Computed values

Task: estimate the HSE06 result for As on S's site in AsSF (P21/m).
Answer: donor level (0/+) above Ev 0.53 eV, donor level (0/+) below Ec 2.91 eV, acceptor level (-/0) above Ev 2.02 eV and acceptor level (-/0) below Ec 1.43 eV

Q: What does r2SCAN+rVV10 with HSE06 band edges give for Br on S's site in GaS (P-6m2) (site 2i at 2/3 1/3 0.15)?
A: The donor level (0/+) above Ev is 1.67 eV, the donor level (0/+) below Ec is 0.73 eV, the acceptor level (-/0) above Ev is 1.86 eV and the acceptor level (-/0) below Ec is 0.54 eV.

Task: estimate the r2SCAN with HSE06 band edges result for Co incorporated on the Al sublattice in Al2 Ge2 O7 (C2/c).
Answer: donor level (0/+) above Ev 1.23 eV, donor level (0/+) below Ec 4.39 eV, acceptor level (-/0) above Ev 3.59 eV and acceptor level (-/0) below Ec 2.03 eV

Task: estimate the r²SCAN result for Cu1 Na1 S3 Ti1 (Pnma).
Answer: heat of formation -1.25 eV/atom

Q: What does HSE06 give for the (100) surface of Pr2SiO4(CN2) (P-1) (ending in N over Pr, from the bulk band edges) (remark: 4f levels left out)?
A: The ionization potential (IP) is 5.81 eV.

Q: What does r2SCAN+rVV10 with HSE06 band edges give for a vacancy on the Ge sublattice in caesium hexachlorogermanate (Fm3̄m)?
A: The double donor level (+/2+) above Ev is 0.77 eV, the double donor level (+/2+) below Ec is 2.69 eV, the donor level (0/+) above Ev is 0.93 eV, the donor level (0/+) below Ec is 2.54 eV, the double acceptor level (2-/-) above Ev is 3.03 eV and the double acceptor level (2-/-) below Ec is 0.44 eV.

Q: What does r²SCAN give for a Nb1 Sc2(201̄) slab (C2/m) (top layer Sc, then Sc and Nb)?
A: The average surface stress (fxx + fyy)/2 (positive in tension) is 0.9 N/m.

Q: What does r²SCAN give for a chalcopyrite CuBSe₂(110) slab (I4̄2d) (top layer Se, then CuB, from the bulk band edges)?
A: The ionization potential (IP) is 4.89 eV.